Simulation summary

Task: estimate the HSE06 result for the Va_Ti^{0} defect (site 3 of 3) in Ti3HfMg2O10 [Cm] (48-atom supercell, referenced to the pure elements).
Answer: formation energy 14.63 eV

Q: What does PET-OMAD-S (machine-learned potential) give for La6NSe3S2 [C2/m]?
A: The formation enthalpy is -1.84 eV atom⁻¹.

Q: What does HSE06 give for the In_Sc^{0} defect (site 2 of 2) in Al2InSc2N5 [Imm2] (50-atom simulation cell)?
A: The computed max. energy gap near E_F is 2.804 eV and the computed occupied-unoccupied gap is 2.804 eV.

Q: What does HISS give for Zn substituting for Pt in L12 MnPt3 [Pm-3m] (1 in 24)?
A: The DOS within ~0.4 eV of E_F is 0.390 states/eV per atom, the spin polarization near the Fermi level is 4.72 % and the largest atomic spin magnetic moment is 4.414 μB.